First-principles data

At the TASK level, HfScRu (space group No. 47) (1 + 1 superlattice) shows a density of states within about 0.4 eV of the Fermi level of 0.690 states/eV per atom.
At the AM05 level, La2AgPb (space group Fm-3m) (remark: doubtful: the average over energy may be far from the value at the Fermi level itself, and can even change the other way) shows a density of states within about 0.4 eV of the Fermi level of 0.854 states/eV per atom.
According to MS2, RuSiTe<sub>4</sub> (space group No. 14) (1 + 1 superlattice) has a density of states within about 0.4 eV of the Fermi level of 0.390 states/eV per atom.
According to PBEsol, LaScPd<sub>2</sub>In<sub>2</sub> (space group No. 164) has a density of states within about 0.4 eV of the Fermi level of 0.682 states/eV per atom.
At the WC level, La<sub>2</sub>Ni<sub>4</sub>InPb (space group No. 10) (2 + 2 superlattice) shows a density of states within about 0.4 eV of the Fermi level of 0.735 states/eV per atom.
At the HISS level, TaCo2 (space group Fd-3m) shows a density of states within about 0.4 eV of the Fermi level of 0.635 states/eV per atom, a spin polarisation near the Fermi level of 4.57 % and a largest spin moment on one atom of 1.783 μB.
According to LAK, Mn<sub>2</sub>NiPdAl<sub>4</sub> (space group No. 47) (1 + 1 superlattice) has a density of states within about 0.4 eV of the Fermi level of 0.422 states/eV per atom, a spin polarisation near the Fermi level of -15.00 % and a largest spin moment on one atom of 3.510 μB.
According to PBEsol, SrCaPt4Sb4 (space group P4/nmm) (2 + 2 superlattice) has a density of states within about 0.4 eV of the Fermi level of 0.462 states/eV per atom.
At the r2SCAN level, W<sub>2</sub>IrPt<sub>5</sub> (space group No. 38) shows a density of states within about 0.4 eV of the Fermi level of 0.629 states/eV per atom.
According to PBEsol, ZrTiNb<sub>4</sub>Cd<sub>2</sub> (space group No. 47) (2 + 2 superlattice) has a density of states within about 0.4 eV of the Fermi level of 1.165 states/eV per atom.
According to LDA (VWN), TaNbN<sub>2</sub> (space group No. 25) (1 + 1 superlattice) has a density of states within about 0.4 eV of the Fermi level of 0.148 states/eV per atom.
At the LDA level, HfRh (space group Pm-3m) shows a density of states within about 0.4 eV of the Fermi level of 0.914 states/eV per atom.
At the PBEsol level, Ga<sub>2</sub>Al<sub>2</sub>N<sub>3</sub>P (space group No. 160) shows a density of states within about 0.4 eV of the Fermi level of 0.111 states/eV per atom.
At the PBEsol level, Eu4As2O (space group I4/mmm) shows a density of states within about 0.4 eV of the Fermi level of 2.277 states/eV per atom, a spin polarisation near the Fermi level of 98.52 % and a largest spin moment on one atom of 6.806 μB.
According to PBEsol, CuRuAl2 (space group P4/mmm) (3 + 3 superlattice) has a density of states within about 0.4 eV of the Fermi level of 0.440 states/eV per atom.
According to PBEsol, DyCo2BC (space group I4mm) has a density of states within about 0.4 eV of the Fermi level of 1.219 states/eV per atom, a spin polarisation near the Fermi level of -68.46 % and a largest spin moment on one atom of 4.738 μB.